gas-phase abstraction Pt(MeCp)(CH3)3 + O → Pt(MeCp)(CH2)(CH3)2 + OH by r²SCAN-D4//ωB97X-D3(BJ) (remark: the same calculation in ωB97M-V missed its lab check on activation energies; the saddle lies below the separated products) → activation enthalpy at 298 K (from separated reactants, triplet path) -47.5 kJ/mol
gas-phase formation of SiF3N(CH3)2 and H2 from SiHF2N(CH3)2 and HF by protonolysis by r²SCAN-D4//ωB97X-D3(BJ) (remark: the same calculation in ωB97M-V missed its lab check on activation energies) → activation enthalpy at 298 K (from separated reactants, singlet path) 81.7 kJ/mol
gas-phase formation of Mo(OH)4F2 and HF from Mo(OH)3F3 and H2O by protonolysis by PBE0-D3(BJ)//ωB97X-D3(BJ) (remark: the same calculation in ωB97M-V missed its lab check on activation energies) → activation enthalpy at 298 K (from separated reactants, singlet path) 40.5 kJ/mol
gas-phase ligand-exchange reaction NbHCl4 + SiH4 → NbH2Cl3 + SiH3Cl by PBE0-D3(BJ)//ωB97X-D3(BJ) (remark: not checked against measurements) → activation enthalpy at 298 K (from separated reactants, singlet path) 74.8 kJ/mol